{"formula": "CaGaIrO6", "sg": "P-31c", "xc": "r²SCAN", "remark": "may be too low, without LO-TO splitting", "highest phonon frequency ω_max [cm⁻¹]": 740}
{"formula": "GaZnLa", "sg": "P63/mmc", "xc": "r²SCAN", "B_0 [GPa]": 63}
{"formula": "Mg3SeO6", "sg": "R-3", "xc": "r²SCAN", "avg. on-site spring constant k of Mg [N/m]": 172, "avg. on-site spring constant k of Se [N/m]": 726, "avg. on-site spring constant k of O [N/m]": 254}
{"formula": "Cu3Sr2O4Cl2", "sg": "I4/mmm", "xc": "r²SCAN", "remark": "may be too low, without LO-TO splitting", "highest phonon frequency ω_max [cm⁻¹]": 620}
{"formula": "Sr3Cr2Ge3O12", "sg": "Ia-3d", "case": "at 300 K", "xc": "r2SCAN+U", "frequency below which phonons contribute 50% of κ_L [cm⁻¹]": 51, "frequency below which phonons contribute 90% of κ_L [cm⁻¹]": 140}
{"formula": "Fe3Rb5O6", "sg": "I-42d", "xc": "r2SCAN+U and HSE06", "remark": "signs depend on the cell's orientation", "piezoelectric constant e14 [C m⁻²]": -0.01, "piezoelectric constant e36 [C m⁻²]": 0.10}
{"formula": "Sb2SiTe4", "sg": "R-3m", "xc": "r2SCAN with spin–orbit coupling", "remark": "The undoped crystal's own electrons and holes change the coefficient by 10 μV/K or more up to 10¹⁸ per cm³ at 300 K, up to 10¹⁹ at 600 K and up to 10²⁰ at 900 K, and the second set's often at heavier doping and lower temperature too. Those values hang on the gap, and on giving electrons and holes the same relaxation time. r2SCAN usually makes a gap too narrow. HSE06 gives these bands a gap of 0.13 eV", "intrinsic conductivity normalised by the relaxation time τ at 300 K [×10¹⁸ per Ω m s]": 0.51, "intrinsic conductivity normalised by the relaxation time τ at 600 K [×10¹⁸ per Ω m s]": 3.2, "intrinsic conductivity normalised by the relaxation time τ at 900 K [×10¹⁸ per Ω m s]": 8.6}
{"formula": "Ga3LaCaS7", "sg": "P21", "xc": "r²SCAN", "maximum Pockels coefficient r_max [pm/V]": 1.76, "max. electro-optic FOM (n³r) [pm/V]": 21.5, "maximum n³r/ε with ε along the applied field [pm/V]": 1.59}